DFT results

| Crystal | Space group | Theory | Remark | Result |
|---|---|---|---|---|
| LiNbO6Sc2 | R3 | DFT-PBEsol | doubtful | hole mass (harmonic mean over directions) 3.531 m_e |
| BiSbO4 (bismuth antimonate) | I41/a | AM05 | - | hole mass (harmonic mean over directions) 1.518 m_e |
| Cl2INa | R-3m | LDA (VWN) | - | hole mass (harmonic mean over directions) 1.934 m_e |
| ordered Ge0.7Si0.3 | Imm2 | DFT (LDA) | - | hole mass (harmonic mean over directions) 0.131 m_e |
| ordered Zn0.25Cd0.75Se0.5Te0.5 | Amm2 | DFT-PBEsol | - | hole mass (harmonic mean over directions) 0.139 m_e; shear modulus (Hill average) 16.45 GPa; Young's modulus (Hill average) 44.29 GPa; Poisson's ratio (Hill average) 0.346; longitudinal speed of sound in a polycrystal 3.489 km/s |
| Ba4BrFN2 | R-3m | DFT (LDA) | - | hole mass (harmonic mean over directions) 2.429 m_e |
| Cd2HgSeTe2 | P3m1 | DFT-r2SCAN | doubtful: the gap is so narrow that the bands may be inverted | hole mass (harmonic mean over directions) 0.089 m_e |
| ClI3RbSTa | P1 | DFT-r2SCAN | doubtful | hole mass (harmonic mean over directions) 1.408 m_e |
| Cl6MgScTl | P312 | DFT-r2SCAN | - | hole mass (harmonic mean over directions) 0.766 m_e |
| Cd2MgPbSSe2Te | P1 | DFT-PBEsol | doubtful | hole mass (harmonic mean over directions) 0.665 m_e |
| ordered Sc0.4Ga0.4Al0.2N | R3m | DFT-r2SCAN | - | hole mass (harmonic mean over directions) 0.740 m_e |
| ordered Ga0.5Al0.5P0.5Sb0.5 | P3m1 | DFT (LDA) | doubtful: the gap is so narrow that the bands may be inverted | hole mass (harmonic mean over directions) 0.153 m_e |
| NaO4PPt | I4/mcm | DFT-r2SCAN | doubtful | hole mass (harmonic mean over directions) 4.707 m_e |
| CoNbSi | F-43m | rSCAN | - | hole mass (harmonic mean over directions) 0.550 m_e |
| Ba4ClSbTe2 | I4/mmm | AM05 | - | hole mass (harmonic mean over directions) 0.368 m_e |
| InGa4P3As2 | Imm2 | DFT-PBEsol | - | hole mass (harmonic mean over directions) 0.139 m_e |
| MgSb2 | I4122 | rMS-RPBEl | - | hole mass (harmonic mean over directions) 0.206 m_e |
| Ag2CuS4Sb | I-4 | TASK | - | hole mass (harmonic mean over directions) 0.355 m_e |
| Sc2Se3 (scandium(III) selenide) | R-3c | MVS | - | hole mass (harmonic mean over directions) 0.368 m_e |
| AlAsSiS | P3m1 | TASK | - | hole mass (harmonic mean over directions) 0.590 m_e |
| ordered Mg0.6Hg0.4Se0.6Te0.4 | Cm | DFT (LDA) | doubtful: the gap is so narrow that the bands may be inverted | hole mass (harmonic mean over directions) 0.388 m_e |
| AlN3SiZn | P21 | vdW-DF-cx | - | hole mass (harmonic mean over directions) 1.157 m_e |
| BeCN2 | I-4m2 | WC | doubtful | hole mass (harmonic mean over directions) 0.754 m_e |
| ordered KLi2As0.5Sb0.5 | Pmm2 | DFT-r2SCAN | - | hole mass (harmonic mean over directions) 0.412 m_e |